amorphous Ga-Zn oxide (Ga:Zn = 2:1), O atom (bonded to 3 Ga; to 2 Ga and 1 Zn without the defect; 3.67 Å from the defect) at an O vacancy holding one H (charge -1; as H on metal; the missing O was bonded to 2 Ga and 2 Zn; nearest metals Ga at 1.8 Å, Zn at 2.1 Å, Zn at 2.1 Å, Ga at 2.4 Å and Ga at 3.3 Å); HSE06 on r2SCAN geometries (remark: such values missed their lab check; a learned potential made the glass; metals trap two of the electrons; includes a lasting rearrangement of the glass); NQCC C_Q for ¹⁷O -3.61 MHz
amorphous In-Ga-Zn oxide (In:Ga:Zn = 1:3:6), Zn atom (bonded to 4 O; 2.66 Å from the defect) at an O vacancy holding two H (charge +2; as one H on metal and a hydroxyl; the missing O was bonded to 3 In and 1 Zn; nearest metals In at 2.2 Å, In at 2.4 Å, Zn at 2.5 Å, In at 3.1 Å and In at 3.2 Å); r2SCAN (remark: not checked against measurements; a learned potential made the glass; without the cell's charged background, about 0.2 eV higher per unit of positive charge; with the core hole its sign may differ); ΔEB(Zn 1s, initial state) with respect to the pristine-film Zn average -0.30 eV; initial-state Zn 1s core-level binding energy shift relative to the same atom in the defect-free structure 0.03 eV
β-Si3N4(0001), surface coverage 6.0 NH2 nm⁻² and 6.0 NH nm⁻², reaction Ni(CO)4 → Ni(CO)3* + CO (neutral ligand's displacement), 1.50 nm² surface cell; HSE06-D3(BJ)//r2SCAN+rVV10 (remark: not checked against measurements); reactant adsorption energy (negative if bound) -0.45 eV; reaction energy ΔE, separated reactants → separated products 0.27 eV; E(separated products, best site found) − E(separated reactants) 0.10 eV; reaction energy from separated reactants to adsorbed products, before desorption 0.19 eV; desorption energy of the volatile product 0.09 eV
ZrHfO4 (Pc, #7), La substitutional on Zr neighboring a La substitutional on Zr (La(Zr)–La(Zr)), polar orthorhombic phase, Hf and Zr in alternate (001) planes, charge -1, spin 1/2, about C1 symmetry, nucleus: Zr with 7 O at 2.02 to 2.28 Å, 2.12 Å from the atom with the most spin; HSE06 (remark: this charge is never the stable one; the isotropic part is numerically unsure by about 3 MHz; the isotropic part lacks core polarization); isotropic ⁹¹Zr HFCC 15.7 MHz
α-cristobalite SiO2(101) with a surface fluorine density of 4.9 nm⁻², etch step (*O)2SiF2 + HF(g) + NH3(g) → (*O)SiF3 + *OH + NH3(g) (HF breaking the Si-O back bond, with NH3 as the proton's relay; once the site has reacted with 1 HF), 1.63 nm² surface cell; HSE06-D3(BJ)//r2SCAN+rVV10 with a ωB97M-V cluster correction (remark: r2SCAN+rVV10 missed its lab check on barriers; a barrierless path may exist; a higher saddle may lie on the way; the saddle covers only a later part of the step; the saddle covers only part of the step); activation energy of the reverse reaction starting from the adsorbed products 0.19 eV
otherwise uncovered (10-10) GaN at a lateral lattice strain of −1.5%, reaction H* + H* → H2(g) (recombinative desorption) at two bonded surface atoms (Ga-H and N-H), 1.28 nm² surface cell; transition-state theory on RPBE//r2SCAN+rVV10 (remark: r2SCAN+rVV10 missed its lab check on barriers); base-10 logarithm of the barrier-crossing rate constant in s⁻¹ at 700 °C 1.4; base-10 logarithm of the barrier-crossing rate constant in s⁻¹ at 900 °C 3.4; base-10 logarithm of the barrier-crossing rate constant in s⁻¹ at 1100 °C 4.9
Hf (P63/mmc, #194), Be diffusing interstitially; RPBE on r2SCAN geometries (remark: not checked against measurements; activation energies built on it missed their lab check); migration barrier Em (∥ [001]) 0.93 eV; 3D migration barrier 1.06 eV
gaseous RuCp, name: (cyclopentadienyl)ruthenium; binary-encounter-Bethe (BEB) theory on G0W0 levels//ωB97X-D3(BJ) (remark: not checked against measurements); total electron-impact ionization cross section at 8 eV 0.976 Å²; total electron-impact ionization cross section at 10 eV 2.56 Å²; total electron-impact ionization cross section at 12 eV 4.34 Å²; total electron-impact ionization cross section at 15 eV 7.13 Å²; total electron-impact ionization cross section at 20 eV 11.4 Å²; total electron-impact ionization cross section at 30 eV 17.0 Å²
bixbyite In2O3, Co substitutional on In (Co(In)), at the In site with 6 O neighbors (average distance 2.18 Å), spin moment 1 μB in the +1 charge state and 2 μB in the 0 charge state, with the 0 charge state in a metastable structure; HSE06 (remark: a lower electronic state was found; such barriers missed their lab check, and real ones can be far lower); Marcus-theory energy barrier to electron capture, initial charge +1 0.05 eV
the reaction cyclo[CCH(O)CH2CH2CCHCHCH]* → CHCHCCH(O)CH2CH2CCH* on Rh(100); optB88-vdW//rev-vdW-DF2 (remark: the same calculation in rev-vdW-DF2 missed its lab check); activation energy (Ea) relative to the adsorbed reactant state 0.81 eV
the reaction CHCHCCHCHC* → CHCCHCHC* + CH* on Pt(111); harmonic transition-state theory on RPBE//rev-vdW-DF2; log10(k1/s⁻¹), forward step, T = 200 °C 1.5; log10(k1/s⁻¹), forward step, T = 300 °C 3.5; log10(k1/s⁻¹), forward step, T = 400 °C 4.9; 300 °C reverse rate constant per site at unit coverages, log10(k/s⁻¹) 1.8
fluorinated α-phase Al2O3(0001) with 10.2 F per square nanometre, ligand transfer F* + BCl3 → Cl* + BFCl2, which hands Cl to a top Al atom (originally bonded to 2 O and 2 F), 1.37 nm² surface cell; ωB97M-V//r2SCAN+rVV10 (remark: r2SCAN+rVV10 missed its lab check on barriers; a lower path may exist; the starting site has a lower form); activation energy from the adsorbed state 0.07 eV; ETS − E_separated reactants -0.45 eV; activation energy of the reverse reaction, measured from the adsorbed products 0.36 eV